According to GGA-PBEsol, a single Mo adatom on Cu(111) with 0.25 ML Mn substituted into the top layer (remark: functionals disagree on its spin; the added element's arrangement is assumed) has an adatom–surface-atom exchange energy of -0.608 eV.